Computed values

Task: estimate the PW91 result for CuPt-ordered InGaP2 [R3m].
Answer: hole mass (harmonic mean over directions) 0.135 m_e

Task: estimate the TPSS result for trigonal AgI3Rb2 [#164] (remark: doubtful).
Answer: hole mass (harmonic mean over directions) 2.030 m_e

Q: What does PBE+D3(BJ) give for rhombohedral SSe5Sn3 [#146] (+1.5% biaxial strain in the (0001) plane)?
A: The hole mass (harmonic mean over directions) is 0.498 m_e, the energy relative to the unstrained cell is 3.820 meV/atom and the mean in-plane stress, positive in tension is 1.599 GPa.

Task: estimate the PBEsol result for monoclinic Li2NbO6Ta [#5] (remark: doubtful).
Answer: hole mass (harmonic mean over directions) 1.433 m_e

Q: What does PBEsol give for Mg2Zn2SeTe3 [Pm]?
A: The hole mass (harmonic mean over directions) is 0.279 m_e.

Q: What does PBEsol give for tetragonal zirconium titanate (ZrTiO4) [#115] (remark: doubtful)?
A: The hole mass (harmonic mean over directions) is 1.541 m_e.

Q: What does PBE give for trigonal C3Si2Ti [#156] (-4.5% biaxial strain in the (0001) plane)?
A: The hole mass (harmonic mean over directions) is 0.826 m_e.

Task: estimate the PBE result for Zn4HfSiO8 [I-4] (remark: doubtful).
Answer: hole mass (harmonic mean over directions) 3.579 m_e

Task: estimate the LDA result for monoclinic O8Ti3Zr [#8] (+2.4% biaxial strain in the (100) plane) (remark: doubtful).
Answer: hole mass (harmonic mean over directions) 5.237 m_e

Task: estimate the optB88-vdW result for trigonal AlInP2 [#156].
Answer: hole mass (harmonic mean over directions) 0.284 m_e

Q: What does AM05 give for trigonal Br6CaLaNa [#149]?
A: The hole mass (harmonic mean over directions) is 1.103 m_e, the shear modulus (Hill average) is 8.71 GPa, the Young's modulus (Hill average) is 23.35 GPa, the elastic constant C11 is 34.02 GPa and the elastic constant C12 is 19.30 GPa.

Q: What does LDA+SOC give for orthorhombic Ge2N2O [#36] (-0.5% uniaxial strain along [001])?
A: The hole mass (harmonic mean over directions) is 1.571 m_e.